Computed values

Q: What does r²SCAN+rVV10 give for a C atom (in C5H7HfO2; bonded to H, 2 C and Hf; one of 5 alike) of the adsorbed product of the step O-Hf(C5H5)(NMe2)(OH)* + H2O → O-Hf(C5H5)(OH)2* + HNMe2 (earlier: HfCp(NMe2)3 binds at O-H and loses NMe2 as HNMe2, then H2O replaces the grafted group's NMe2 with OH, releasing HNMe2) on OH-terminated α-cristobalite SiO2(101) bearing 4.9 single Si–OH groups per square nanometer (coverage 0.61 per nm²) (remark: the product may have lower forms)?
A: The bond length d(C-H) is 1.08 Å, the shortest C–C bond length is 1.41 Å, the length of the longest carbon–carbon bond is 1.42 Å, the bond length d(C-Hf) is 2.51 Å and the height z (z = 0 at the top heavy atom of the adsorbate-free surface) is 2.9 Å.

Q: What does HSE06 give for the O self-interstitial complexed with a Sn atom occupying a Ga lattice site in monoclinic InGaZnO4 (indium gallium zinc oxide) (P2/m) (Ga and Zn ordered in rows, charge 0, spin 1/2, about C1 symmetry, nucleus: Zn with 5 O at 1.94 to 2.14 Å, 2.14 Å from the atom with the most spin, mean of 2 alike) (remark: this charge is never the stable one; the isotropic part lacks core polarization)?
A: The ⁶⁷Zn isotropic hyperfine interaction A_iso is -24.5 MHz and the axial hyperfine parameter b(⁶⁷Zn) (where A∥ = a + 2b) is 0.81 MHz.